## Ca₂Fe₂O₇ (Fd-3m)
DFT (r2SCAN) results
volume: 10.8 Å³/atom

## BaSn₂AsN (P3m1)
DFT (r2SCAN) results
volume: 28.5 Å³/atom

## Cs₃AuSn₄ (P-4m2)
DFT (r2SCAN) results
volume: 44.8 Å³/atom

## RuSi2O6 (C2/c)
DFT (r2SCAN) results
volume: 11.5 Å³/atom

## Sr₂In₃N₂ (Pmmn)
DFT (r2SCAN) results
volume: 23.8 Å³/atom

## MnAuSi₂ (P1)
DFT (r2SCAN) results
volume: 13.7 Å³/atom

## Gd₂MgO₄ (P6₃/mmc)
DFT (r2SCAN) results
volume: 13.6 Å³/atom

## PtIr₂O₆ (Pnnm)
DFT (r2SCAN) results
volume: 10.7 Å³/atom

## Ti₂Co₃CuGa₂ (P4/nmm)
DFT (PBEsol) results
volume: 12.2 Å³/atom

## V2RuSi6 (C2)
DFT (r2SCAN) results
volume: 12.5 Å³/atom

## CuAlSnGeAs4 (I-4), no spin
DFT (r2SCAN) results
volume: 23.4 Å³/atom

## TiFeAl (I4mm)
DFT (r2SCAN) results
volume: 14.0 Å³/atom

## SrCu₂O₃ (I4₁/amd)
r²SCAN+U results
volume: 13.4 Å³/atom

## TaPdGa (F-43m)
DFT (r2SCAN) results
volume: 17.8 Å³/atom

## HoCdMnScO₆ (P-1)
r²SCAN+U results
volume: 11.2 Å³/atom

## ZrGaSi₂ (Pmma)
DFT (r2SCAN) results
volume: 17.7 Å³/atom